Simulation summary

SevenNet-l3i5 (machine-learned potential) run on NaCuF₂ (#166) finished: E_form = -1.95 eV per atom
DFT (PBEsol) run on Pt₅Ge (#12) finished: E_form = -0.15 eV per atom
DFT (PBEsol) run on In₂GaSb₃ (#119) finished: E_form = -0.08 eV per atom
DFT (PBEsol) run on AuGaSnS4 (I-4) finished: E_form = -0.38 eV per atom
r2SCAN+rVV10 run on Ni₂P (#225) finished: E_form = -0.52 eV per atom [expt.: Ni2P (P-62m): formation enthalpy = -44 kcal/mol (298 K)]
SevenNet-l3i5 (machine-learned potential) run on BaMnNiSbAs (C2221) finished: E_form = -0.54 eV per atom
DFT (r2SCAN) run on BeCa₂O₃ (#44) finished: E_form = -2.81 eV per atom
r2SCAN+rVV10 run on ZrAuAl (P-6m2) finished: E_form = -0.68 eV per atom
DFT-LDA run on Na₂TlInCl₄ (#10) (remark: doubtful: it includes the strain energy of another functional's geometry) finished: E_form = -1.42 eV per atom
DFT (PBEsol) run on NbNi2Si2 (P4/mbm) finished: E_form = -0.56 eV per atom
hybrid DFT (HSE06) run on A15 Zr₃Au (#223) (remark: doubtful: it includes the strain energy of another functional's geometry) finished: E_form = -0.35 eV per atom
vdW-DF-cx run on Hf2Ru6C (Fm-3m) (remark: doubtful: it includes the strain energy of another functional's geometry) finished: E_form = -0.36 eV per atom
PET-OMat-S (machine-learned potential) run on GaAsTe₂ (#166) finished: E_form = -0.09 eV per atom
PBEsol+D3(BJ) run on CaIn2O4 (P21/m) finished: E_form = -2.17 eV per atom
r2SCAN+rVV10 run on ZnPbGeO4 (Pmc21) finished: E_form = -1.13 eV per atom
DFT (r2SCAN) run on Ca₂BaTe₃ (#164) finished: E_form = -1.96 eV per atom
DFT-LDA run on GaBr₂Cl (#1) finished: E_form = -1.20 eV per atom
LAK run on Pb₅Ge₂S₅Se₂ (#160) (remark: doubtful: it includes the strain energy of another functional's geometry) finished: E_form = -0.55 eV per atom
rMS-RPBEl run on TiTaWAl (#47) finished: E_form = -0.12 eV per atom
DFT (PBEsol) run on CrPt₂ (#71) (remark: not the ground state; doubtful) finished: E_form = -0.21 eV per atom
MACE-MPA-0 (machine-learned potential) run on NaLi₃Te₂ (#115) finished: E_form = -1.00 eV per atom
optB88-vdW run on MgAu₂SiTe₄ (#121) finished: E_form = -0.07 eV per atom
DFT (PBEsol) run on In3GaAs2P2 (Pmm2) finished: E_form = -0.23 eV per atom
DFT (r2SCAN) run on SrSnZnSb₂ (#36) (remark: doubtful: it relaxed to a cell whose proportions differ from the given one's by over 8%) finished: E_form = -0.47 eV per atom